Calculated properties

We ran rSCAN on the antifluorite Mg2Ge(1 1 1) surface (t_film = 7.4 Å) and found that its EA is 2.55 eV.
We ran GGA-PBE on Mg2Zn3O5 in R3m and found that its lattice constant a is 3.266 Å and its lattice constant c is 39.88 Å.